Simulation summary

formula & space group & system & theory & remark & result \\
\hline
Ni2Al3 & P-3m1 & interstitial N diffusion, at the top of the highest barrier on the 3D diffusion pathway, 2 Ni and 4 Al neighboring N & DFT (r2SCAN) & rough, from a coarse k-mesh & relaxation volume 11.4 Å³ \\
monoclinic ZrO2 & P21/c & N on O's site next to Y on Zr's site, in its lowest form at each charge & DD-r2SCAN & not checked against measurements & relaxation volume (charge +1, Fermi level at the valence band top) 9.7 Å³; relaxation volume (charge +1, Fermi level at the conduction band bottom) 10.0 Å³ \\
Nb & - & substitutional Mo atom (Mo_Nb) & DFT (PBEsol) & this method missed its lab check & relaxation volume -2.6 Å³ \\
theta-Al2O3 & C2/m & complex of Mg at the Al position and N at the O position (Mg_Al–N_O), global-minimum configuration found for each charge state & DD-r2SCAN & not checked against measurements & relaxation volume (charge 0) 8.1 Å³; slope of the formation energy with tensile biaxial strain in the (001) plane (charge 0) -354 meV/%; slope of the formation energy with tensile strain under uniaxial stress along [100] (charge 0) -165 meV/% \\
AlN & - & complex of Li at the Al position and Y at the Al position (Li_Al–Y_Al), global-minimum configuration found for each charge state & hybrid DFT (HSE06) & not checked against measurements & relaxation volume (charge -2, Fermi level at the valence band top) 15.8 Å³; relaxation volume (charge -2, Fermi level at the conduction band bottom) 1.8 Å³; slope of the formation energy with tensile biaxial strain in the (001) plane (charge -2, Fermi level at the valence band top) -663 meV/%; slope of the formation energy with tensile strain under uniaxial stress along [100] (charge -2, Fermi level at the valence band top, minimum over orientations) -243 meV/%; slope of the formation energy with tensile strain under uniaxial stress along [100] (charge -2, Fermi level at the valence band top, maximum over orientations) -231 meV/% \\
rutile SnO2 & P4_2/mnm & complex of Al at the Sn position and Nb at the Sn position (Al_Sn–Nb_Sn), global-minimum configuration found for each charge state & HSEsol & not checked against measurements & relaxation volume (charge 0) -9.6 Å³; slope of the formation energy with tensile biaxial strain in the (001) plane (charge 0) 105 meV/%; slope of the formation energy with tensile strain under uniaxial stress along [100] (charge 0) 21 meV/% \\
fluorite CaF2 & - & He interstitial (He_i), in the lowest-energy configuration along its migration path & hybrid DFT (HSE06) & not checked against measurements & relaxation volume (charge 0) 2.6 Å³ \\
sinoite (Si2N2O) & - & complex of Al at the Si position and the H interstitial (Al_Si–H_i), global-minimum configuration found for each charge state & DD-r2SCAN & not checked against measurements & relaxation volume (charge 0) 4.2 Å³; slope of the formation energy with tensile biaxial strain in the (001) plane (charge 0) -68 meV/%; slope of the formation energy with tensile strain under uniaxial stress along [100] (charge 0) -34 meV/% \\
Si & - & complex of a substitutional Al atom and a substitutional S atom (Al_Si–S_Si), global-minimum configuration found for each charge state & DFT (r2SCAN) & - & relaxation volume (charge 0) 4.4 Å³; slope of the formation energy with tensile biaxial strain in the (001) plane (charge 0, minimum over orientations) -44 meV/%; slope of the formation energy with tensile biaxial strain in the (001) plane (charge 0, maximum over orientations) -13 meV/%; slope of the formation energy with tensile strain under uniaxial stress along [110] (charge 0, minimum over orientations) -54 meV/%; slope of the formation energy with tensile strain under uniaxial stress along [110] (charge 0, maximum over orientations) 13 meV/% \\
zinc-blende GaAs & F-43m & O on As's site next to Si on Ga's site, in its lowest form at each charge & hybrid DFT (HSE06) & - & relaxation volume (charge 0) -22.3 Å³; slope of the formation energy with tensile biaxial strain in the (001) plane (charge 0, minimum over orientations) 28 meV/%; slope of the formation energy with tensile biaxial strain in the (001) plane (charge 0, maximum over orientations) 289 meV/%; slope of the formation energy with tensile strain under uniaxial stress along [110] (charge 0, minimum over orientations) -5 meV/%; slope of the formation energy with tensile strain under uniaxial stress along [110] (charge 0, maximum over orientations) 158 meV/% \\
4H-SiC & - & complex of a Si-on-C antisite and the C vacancy (Si_C–V_C), global-minimum configuration found for each charge state & DD-r2SCAN & not checked against measurements & relaxation volume (charge +2, Fermi level at the valence band top) 14.4 Å³; relaxation volume (charge +2, Fermi level at the conduction band bottom) 15.4 Å³; slope of the formation energy with tensile biaxial strain in the (001) plane (charge +2, Fermi level at the valence band top) -371 meV/%; slope of the formation energy with tensile strain under uniaxial stress along [100] (charge +2, Fermi level at the valence band top, minimum over orientations) -210 meV/%; slope of the formation energy with tensile strain under uniaxial stress along [100] (charge +2, Fermi level at the valence band top, maximum over orientations) -70 meV/% \\
cubic diamond (C) & - & complex of a substitutional Ge atom and a substitutional N atom (Ge_C–N_C), global-minimum configuration found for each charge state & DFT (r2SCAN) & - & relaxation volume (charge 0) 12.5 Å³; slope of the formation energy with tensile biaxial strain in the (001) plane (charge 0, minimum over orientations) -677 meV/%; slope of the formation energy with tensile biaxial strain in the (001) plane (charge 0, maximum over orientations) -526 meV/%; slope of the formation energy with tensile strain under uniaxial stress along [110] (charge 0, minimum over orientations) -423 meV/%; slope of the formation energy with tensile strain under uniaxial stress along [110] (charge 0, maximum over orientations) -241 meV/% \\
GaN & - & complex of Mn at the Ga position and Zn at the Ga position (Mn_Ga–Zn_Ga), global-minimum configuration found for each charge state & DD-r2SCAN & not checked against measurements & relaxation volume (charge 0) 1.2 Å³; slope of the formation energy with tensile biaxial strain in the (001) plane (charge 0) -65 meV/%; slope of the formation energy with tensile strain under uniaxial stress along [100] (charge 0, minimum over orientations) -60 meV/%; slope of the formation energy with tensile strain under uniaxial stress along [100] (charge 0, maximum over orientations) -3 meV/% \\
polar orthorhombic HfO2 & Pca2_1 & complex of F at the O position and La at the Hf position (F_O–La_Hf), global-minimum configuration found for each charge state & hybrid DFT (HSE06) & not checked against measurements & relaxation volume (charge 0) 13.8 Å³; slope of the formation energy with tensile biaxial strain in the (001) plane (charge 0) -259 meV/%; slope of the formation energy with tensile strain under uniaxial stress along [100] (charge 0) -82 meV/% \\
MoP & P-6m2 & O migration by the interstitial mechanism, at the highest saddle for diffusion in three dimensions, O next to 1 P and 1 Mo & DFT (r2SCAN) & rough, from a coarse k-mesh & relaxation volume 11.1 Å³ \\
TiC & Fm-3m & Ar bound to the Ti vacancy, Ar coordinated by 5 Ti and 9 C, host C displaced from the lattice sites & DFT (r2SCAN) & rough, from a coarse k-mesh & relaxation volume 8.3 Å³ \\
wurtzite BeO & - & complex of S at the O position and the O vacancy (S_O–V_O), in the lowest-energy configuration along its migration path & hybrid DFT (HSE06) & a rival form or path lies close; not checked against measurements & relaxation volume (charge +2, Fermi level at the valence band top) 17.4 Å³; relaxation volume (charge +2, Fermi level at the conduction band bottom) 33.4 Å³ \\
cubic Y2O3 & - & complex of Hf at the Y position and Si at the Y position (Hf_Y–Si_Y), global-minimum configuration found for each charge state & DD-r2SCAN & not checked against measurements & relaxation volume (charge -1, Fermi level at the valence band top) -1.4 Å³; relaxation volume (charge -1, Fermi level at the conduction band bottom) -6.0 Å³ \\
rutile GeO2 & P42/mnm & Si on Ge's site next to a vacancy of O, in its lowest form at each charge & DD-r2SCAN & not checked against measurements & relaxation volume (charge +2, Fermi level at the valence band top) -0.6 Å³; relaxation volume (charge +2, Fermi level at the conduction band bottom) 16.1 Å³; slope of the formation energy with tensile biaxial strain in the (001) plane (charge +2, Fermi level at the valence band top) -2 meV/%; slope of the formation energy with tensile strain under uniaxial stress along [100] (charge +2, Fermi level at the valence band top) 0 meV/% \\
W & - & Pt-vacancy complex (Pt_W–V_W), in the lowest-energy configuration along its migration path & DFT (r2SCAN) & the same calculation in PBEsol missed its lab check & relaxation volume -6.7 Å³ \\
alpha-quartz SiO2 & P3_221 & complex of Sn at the Si position and the O self-interstitial (Sn_Si–O_i), global-minimum configuration found for each charge state & hybrid DFT (HSE06) & not checked against measurements & relaxation volume (charge 0) 25.5 Å³; slope of the formation energy with tensile biaxial strain in the (001) plane (charge 0) -71 meV/%; slope of the formation energy with tensile strain under uniaxial stress along [100] (charge 0, minimum over orientations) -49 meV/%; slope of the formation energy with tensile strain under uniaxial stress along [100] (charge 0, maximum over orientations) -15 meV/% \\
Al2La & Fd-3m & complex of the O interstitial and the La vacancy (O_i–V_La) & DFT (r2SCAN) & - & relaxation volume (192-site supercell) -0.4 Å³; distance from the defect atom to the nearest Al atom 1.83 Å; distance from the O defect atom to the center of the vacant site 2.12 Å; Bader charge of the O defect atom -1.70 e \\
BN & F-43m & S on N's site next to interstitial H, in its lowest form at each charge & DD-r2SCAN & not checked against measurements & relaxation volume (charge 0) 12.9 Å³; slope of the formation energy with tensile biaxial strain in the (001) plane (charge 0) -519 meV/%; slope of the formation energy with tensile strain under uniaxial stress along [110] (charge 0, minimum over orientations) -264 meV/%; slope of the formation energy with tensile strain under uniaxial stress along [110] (charge 0, maximum over orientations) -260 meV/% \\
Ge & - & substitutional Cd atom (Cd_Ge), global-minimum configuration found for each charge state & hybrid DFT (HSE06) & - & relaxation volume (charge -2, Fermi level at the valence band top) 13.1 Å³; relaxation volume (charge -2, Fermi level at the conduction band bottom) -3.1 Å³; slope of the formation energy with tensile biaxial strain in the (001) plane (charge -2, Fermi level at the valence band top) -77 meV/%; slope of the formation energy with tensile strain under uniaxial stress along [110] (charge -2, Fermi level at the valence band top) -38 meV/% \\
MgO & - & complex of Ga at the Mg position and Sc at the Mg position (Ga_Mg–Sc_Mg), global-minimum configuration found for each charge state & DD-r2SCAN & not checked against measurements & relaxation volume (charge -1, Fermi level at the valence band top) 19.0 Å³; relaxation volume (charge -1, Fermi level at the conduction band bottom) 8.6 Å³ \\
TaB2 & P6/mmm & interstitial C, most stable site, C next to 2 B, host B displaced off the lattice sites & DFT (r2SCAN) & the real crystal is probably full of vacancies, unlike this ideal one; rough, from a coarse k-mesh & relaxation volume 12.7 Å³ \\
beta-Ga2O3 & C2/m & Li on Ga's site next to Ti on Ga's site, in its lowest form at each charge & DD-r2SCAN & not checked against measurements & relaxation volume (charge 0) 2.9 Å³ \\
theta-TaN & - & complex of Mo at the Ta position and the Ta vacancy (Mo_Ta–V_Ta), in the lowest-energy configuration along its migration path & DFT (r2SCAN) & a rival form or path lies close; not checked against measurements & relaxation volume -5.3 Å³ \\
Ag & Fm-3m & P on Ag's site at the coherent twin boundary on (111) & r2SCAN (VASP) & - & relaxation volume (far from the fault) -6.3 Å³ \\
WN & Pm-3m & Cl bound to the N vacancy, Cl with 4 W and 8 N neighbors & DFT (r2SCAN) & rough, from a coarse k-mesh & relaxation volume 11.1 Å³ \\
HfZrO4 & Pc & complex of Ta at the Hf position and the O vacancy (Ta_Hf–V_O), chemically ordered alloy, most stable configuration at every charge state & hybrid DFT (HSE06) & not checked against measurements & relaxation volume (charge 0) -3.9 Å³ \\
HfN & Fm-3m & interstitial P, most stable site, P takes a site of N and pushes that atom out, P next to 1 N, host N displaced off the lattice sites & DFT (r2SCAN) & rough, from a coarse k-mesh & relaxation volume 20.9 Å³ \\